Calculated properties

HfSi3C4 in R3m was studied in LAK, where its reciprocal of the direction-averaged inverse hole effective mass equals 0.637 m_0. Within PBEsol+D3, K4H2ClBr in P2/m (+3% equibiaxial strain in (001)) (remark: without LO-TO splitting) is found to have a highest optical phonon frequency at Γ of 583 cm^-1. Within DFT (r2SCAN), Rh2PdAl3 in P4/mmm is found to have a cell volume per atom of 13.6 A^3/atom. TiCr2SiC4 in P3m1 was studied in hybrid DFT (HSE06), where its mean density of states in a window of roughly ±0.2 eV centred on E_F equals 0.140 states/eV per atom. Within PET-OMat-S (machine-learned potential), TbAgTe2 in P-42_1m (1.5 GPa) is found to have a cell volume per atom of 29.0 A^3/atom. Within hybrid DFT (HSE06), PbSn4SeTe4 in I4mm (+2% equibiaxial strain in (100)) is found to have a computed direct band gap of 0.557 eV. Within DFT (PBEsol), ScZrN in P-6m2 is found to have a lowest ω_opt(Γ) (< 0 if imaginary) of 44.86 cm^-1, a phonon-limited basal-plane resistivity at 300 K of 28.38 μΩ·cm, a ρ_ph(300 K) along c of 158.7 μΩ·cm, an e-ph coupling constant of 0.286 and an electronic MFP λ_e (T = 300 K) of 12.15 nm. Within DFT (PBEsol), Sc2Hf2O5Se2 in I4/mmm (remark: doubtful) is found to have a one-third of the trace of the high-frequency dielectric tensor of 7.249 and a directionally averaged long-wavelength refractive index of 2.692. Within DFT (PBEsol), LiRhS2 in P-3m1 (remark: doubtful) is found to have a static dielectric constant κ of 19.1. Within DFT (r2SCAN), Sr2MnZnO2Se2 in Cm is found to have a largest single-site spin moment (m_max) of 3.903 Bohr magnetons. Ta3In in Pm-3n (6 GPa) was studied in hybrid DFT (HSE06), where its cell volume per atom equals 18.0 A^3/atom. BaAgSn in P4/nmm was studied in DFT (r2SCAN), where its bulk resistivity at room temperature equals 54.6 μΩ·cm.